Calculated properties

| crystal | space group | system | functional | remark | result |
|---|---|---|---|---|---|
| N2H4* → NH2NH* + H* on EtCp-precovered Ir(111) (1.2 EtCp/nm²) | - | 1.61 nm² cell | r2SCAN+rVV10//rev-vdW-DF2 | the same calculation in rev-vdW-DF2 missed its lab check on clean surfaces' barriers; the clean surface's cell may differ in width | TS energy shift, covered minus clean surface, gas-referenced 0.38 eV |
| gaseous HOF | - | name: hypofluorous acid | binary-encounter-Bethe (BEB) theory on G0W0 levels//ωB97X-D3(BJ) | not checked against measurements | total cross section for ionization by electron impact at 200 eV 3.01 Å²; total cross section for ionization by electron impact at 500 eV 1.98 Å²; total cross section for ionization by electron impact at 1000 eV 1.26 Å² |
| amorphous In-Ga-Zn-O (In:Ga:Zn = 1:1:2) | - | O atom (neighbours Ga at 1.84 Å (which has 3 O), In at 2.09 Å (5 O), Zn at 2.16 Å (4 O), In at 2.39 Å (7 O); 2.54 Å from the defect) at an O vacancy holding one H (charge -1; as H on metal; the missing O was bonded to 1 In, 1 Ga and 1 Zn; nearest metals Ga at 1.7 Å, In at 2.2 Å, Zn at 2.4 Å, Zn at 3.1 Å and Zn at 3.2 Å) | r²SCAN | such values missed their lab check; a learned potential made the glass; it may ionize in a larger cell; metals trap two of the electrons, and in HSE06 such forms are almost never as stable as charge +1; the sign means little, as η is near 1 | ¹⁷O quadrupole coupling constant (C_Q) -3.40 MHz; electric-field-gradient (EFG) asymmetry η 0.85 |
| Si-I | - | nearest-neighbor In_Si–O_i pair, net spin 1 μB at charge 0 and 0 μB at charge -1 | r2SCAN + one-dimensional multiphonon theory with HSE06 coupling | the pair isn't bound at some charges; one vibration describes it poorly; from an extrapolated curve; near or past the s-wave limit, so it only shows fast capture; such values missed their lab check badly, and real capture can be far faster | hole capture cross-section σp at 300 K via direct multiphonon emission, defect charge q = -1 before capture 6e-13 cm² |
| outward migration of atomic fluorine at the silicon-terminated (111) surface of NiSi2 | - | the most weakly bound atom of an adsorbed layer of 5.9 F atoms/nm² (3 per cell), with the others left on the surface, from its most stable site up to 2.58 Å deep to that on the surface | RPBE on rescaled rev-vdW-DF2 geometries | not checked against measurements; a whole plane shifted sideways, so it may depend on the slab's size; the saddle leads to a state with another adatom moved | Ea (overall, without ZPE) 0.87 eV |
| amorphous Ga-Zn oxide (Ga:Zn = 5:1) | - | Ga atom (bonded to 5 O; 3.60 Å from the defect) at an O vacancy holding one H (charge +1; as H on metal; the missing O was bonded to 3 Ga; nearest metals Ga at 1.9 Å, Ga at 2.0 Å, Ga at 2.1 Å, Ga at 3.0 Å and Ga at 3.5 Å) | LAK on r2SCAN geometries | such values missed their lab check; a learned potential made the glass | ⁷¹Ga quadrupolar coupling constant C_Q 10.6 MHz |
| the reaction Ti(NH2)Cp2* → TiCp2* + NH2* on N/Ti-terminated TiN(100) | - | - | rev-vdW-DF2 | - | Ti–N distance in the transition state, breaking bond 3.25 angstrom; magnitude of the imaginary vibrational wavenumber at the saddle point, slab kept rigid 196 cm^-1; net Bader charge of the adsorbate at the transition state -0.67 e; ΔE_ZPE‡ for the forward reaction -0.04 eV |
| siloxane-bridged (0001) surface of α-quartz SiO2, initially bare, after substitution of 2 Cl for each of 4.9 O atoms per nm² | - | 1.44 nm² cell | r2SCAN+rVV10 | a rebuilt layer, which a real surface needn't reach | Bader charge before modification (mean), lifted surface Si bonded to 2 added Cl 3.35 e; mean Bader charge on the modified surface, lifted Si bonded to 2 added Cl 3.22 e; average length on the unmodified surface of the back bonds to O that stay intact, for surface Si later lifted and bonded to 2 added Cl 1.605 angstrom; mean intact Si–O back-bond length after modification for a raised surface Si atom bound to 2 added Cl 1.611 angstrom |
| In atom occupying an W site in amorphous Ni55W45 | - | mean over sites | r²SCAN | not checked against measurements; a learned potential made the glass; some hops end in hardly any well; only 1 site gave a value; sites were chosen for an easy hop of the host's atom | vacancy exchange barrier with a neighboring W vacancy 0.17 eV |
| H interstitial near the SiO2/4H-SiC(11-20) interface | - | 4.3 Å into the amorphous SiO2 from interface 1, bonded to 1 O at charge +1, bonded to 1 Si at charge -1, Fermi level at the VBM of 4H-SiC, against H2 molecules | r²SCAN | one site in one model; not converged with the cell's size; not checked against measurements | E_form(q = +1) -0.32 eV |
| Ta,N-codoped monoclinic Hf0.5Zr0.5O2 (P21/c) with Ta on 12.5% of cation sites and N on 6.25% of anion sites | - | stress-free, one quasi-random Hf14Zr14Ta4O60N4 cell | r²SCAN | - | mean static dielectric constant at fixed strain 20.2; lowest principal static dielectric constant at constant strain 16.7; intermediate principal clamped static permittivity ε^S 21.7; maximum principal static dielectric constant, strain-clamped 22.3 |
| monoclinic HfO2 | P21/c | Sc on Hf's site next to interstitial Cu, charge +1, spin 1/2, about C1 symmetry, nucleus: O with 1 Cu at 1.91 Å and 3 Hf at 2.13 to 2.20 Å, 1.91 Å from the atom with the most spin | HSE06 | - | spin-up minus spin-down p occupation in the atom's PAW sphere 0.073 electrons |